Simulation summary

| crystal | functional | result |
|---|---|---|
| aluminum dopant replacing silicon at film site 1, next to 2 Ti and 4 Si atoms, in sample 6 of an amorphous Ti₀.₅₀Si₀.₅₀ contact to silicon | r2SCAN (VASP, unrelaxed, k points: 4) | segregation energy relative to the bulk -1.10 eV; electron SBH shift 0.165 eV |
| BF + H₃Si–OH insertion reaction | ωB97M-V (PySCF) | insertion barrier height 25.50 kJ mol⁻¹ |
| substitutional Sb on Ge site 6 of plane 4, with 2 Ge and 2 Si nearest neighbors, in wide sample 6 of an amorphous Ti₀.₅₀(Si,Ge)0.50 contact to Si₀.₅Ge₀.₅ | a tunnelling model on r2SCAN (VASP, relaxed) | log₁₀(ρc in Ω·cm²) -9.27 |
| a (10-11) grain boundary in Ru with O for its roomy atom, in a 2-fold cell | r2SCAN meta-GGA | grain boundary segregation energy per defect 0.64 eV; grain-boundary energy γGB 0.96 J m-2; excess free volume 0.615 angstrom; area-specific resistance (ASR) 0.617 fΩ m² |
| Te hopping along O-Si⁴⁺-O in amorphous SiO2, model C (around 38: Si-O-Si 127° and 138°) | HSE06 (VASP, on relaxed structures, arrangements: 3) | reaction energy ΔE for the diffusion step -1.83 eV |
| Si migration along O-Si⁴⁺-O in amorphous SiO₂ under +1.5% strain (model E, around site 32, Si-O-Si angles 120° and 133°) | r2SCAN (VASP, relaxed, mesh: 1, repeats: 2x2x1) | reaction energy ΔE for the diffusion step 0.610 eV |
| P diffusing along the O-Si(IV)-O linkage in vitreous SiO₂ (model A, around site 79, Si-O-Si bridging angles 137° and 138°) | HSE06 (VASP, on relaxed structures, test path: True) | migration energy 1.47 eV |
| Sn at film void site 2 (neighbors Ti ×3, Si ×6) in a-Ti₀.₅₀Si₀.₅₀/Si contact stack sample #1 | r2SCAN meta-GGA | volume increase due to the dopant 16.0 Å^3; residual energy after dopant removal 0.00022 eV; absolute residual ΔV after dopant removal 0.0099 Å^3 |